First-principles data

With WC, we obtain for the (100) surface plane of LaAu$_2$Ag$_2$ [I4/mmm] (4.0-Å-thick slab) (remark: doubtful: it includes the strain energy of another functional's geometry) a surface energy per unit area of 1.34 J m-2.
With HISS, we obtain for the (10-10) surface of Ta2PdAl3 [P63/mmc] (13.4 Å film) (remark: doubtful: it includes the strain energy of another functional's geometry) a surface energy per unit area of 2.39 J m-2.
Calculations on the (10$\bar{1}$0) surface plane of Ca$_3$Mg$_3$In$_2$Ga [P$\bar{6}$2m] (6.9-Å-thick slab) with HSE (remark: doubtful: it includes the strain energy of another functional's geometry) yield a surface energy per unit area of 0.86 J m-2.
Calculations on the (010) surface plane of Ru$_5$Pt$_2$ [Immm] (9.5-Å-thick slab) with r²SCAN yield a surface energy per unit area of 2.91 J m-2.
Calculations on the (11$\bar{2}$0) surface plane of BaSrPdGa [R3m] (8.9-Å-thick slab) with GGA-PBEsol yield a surface energy per unit area of 0.60 J m-2.
With GGA-PBEsol, we obtain for the (101) surface plane of Au$_2$Sn [I4/mmm] (6.8-Å-thick slab) a surface energy per unit area of 0.55 J m-2.
Calculations on the (001) surface of MgB4 [Pnma] (14.8 Å film) with DFT-LDA (remark: doubtful: it includes the strain energy of another functional's geometry) yield a surface energy per unit area of 2.46 J m-2.
With DFT-LDA, we obtain for the (100) surface of AgSbS [Pnma] (18.5 Å film) (remark: doubtful: it includes the strain energy of another functional's geometry) a surface energy per unit area of 0.41 J m-2.